First-principles data

We ran PET-OMAD-S (machine-learned potential) on a neutral vanadium monovacancy (v_V) (next to 6 Ga and 6 V) in V5Ga3 [I-4m2] (32-atom simulation cell, V-rich chemical potentials) and found that its formation energy is 1.5 eV.